DFT results

At the r²SCAN+U level, the (01-15) surface of MgNi4O8 in R-3m shows a surface energy of 1.2 J/m².
At the r²SCAN level, Ca6N3I2Cl in P-3m1 shows a lattice thermal conductivity along a at 300 K by the Boltzmann equation in r2SCAN of 4.96 W/(m K), a lattice thermal conductivity along b at 300 K by the Boltzmann equation in r2SCAN of 4.96 W/(m K), a lattice thermal conductivity along c at 300 K by the Boltzmann equation in r2SCAN of 1.42 W/(m K), a free path beyond which half of the heat is carried at 300 K by the Boltzmann equation in r2SCAN of 9.3 nm, a mean lattice thermal conductivity with one isotope of each element at 300 K by the Boltzmann equation in r2SCAN of 3.81 W/(m K) and a share of the heat-carrying phonons' scattering that is by four-phonon collisions at 300 K by the Boltzmann equation in r2SCAN of 7.0 %.
According to Boltzmann equation in PET-MAD, on a structure that the potential relaxed and DFT didn't, Na2Mg2Si5O13 in C2/m (temperature: 300) has a mean lattice thermal conductivity at 300 K by the Boltzmann equation in a learned potential of 1.73 W/(m K), a lattice thermal conductivity in its best direction at 300 K by the Boltzmann equation in a learned potential of 1.94 W/(m K), a lattice thermal conductivity in its worst direction at 300 K by the Boltzmann equation in a learned potential of 1.32 W/(m K), a ratio of the best direction's lattice thermal conductivity to the worst's at 300 K by the Boltzmann equation in a learned potential of 1.47, a mean lattice thermal conductivity with one isotope of each element at 300 K by the Boltzmann equation in a learned potential of 1.74 W/(m K) and a mean width of the phonons, as a share of their frequency, at 300 K by the Boltzmann equation in a learned potential of 4.10 %.
At the ensemble Monte Carlo (on r²SCAN's valleys corrected by HSE06) level, Ca2ZrO4 in Pbam shows a mean velocity of electrons over their first 50 nm at 300 kV/cm of 0.734 10⁷ cm/s and a drift velocity of electrons at 300 kV/cm of 0.75 10⁷ cm/s.